DFT results

HfTiSSe₃ in C2/m, two-dimensional (2D) nanosheet, 1 layer | rVV10 | E_f: -1.16 eV/atom
CaOCl in C2/m, two-dimensional (2D) nanosheet, 3 layers | rVV10 | harmonic average of the effective mass of holes over crystal directions: 1.736 m0
HfZr₅N₅ in C2/m | HSE06 | electronic DOS in a window of about ±0.4 eV centered on the Fermi energy: 0.317 states/eV per atom
PrRuGe(100) slab in P4/nmm, 4.2 Å film | PET-OMat-S (machine-learned potential) | surface energy per unit area: 1.22 J m-2
L12 uranium trialuminide(111) slab, 4.9 Å film | r2SCAN (remark: not the ground state) | electronic DOS in a window of about ±0.2 eV centered on the Fermi energy: 0.815 states/eV per atom | spin polarization P close to the Fermi level: 41.38 % | maximum local spin moment: 2.503 μB
YbIr, (110) film, about 12 Å thick, with Ag for the outermost Ir | r2SCAN | calculated band gap: 0.00 eV
FeCo4Ni4 in I4/mmm, (001) surface, 5.2 Å film | PBEsol | surface energy per unit area: 2.88 J m-2
Ga₇AlP₈ in Cm | HSE06 | calculated max. energy gap near E_F: 1.393 eV | calculated HOMO-LUMO gap: 1.393 eV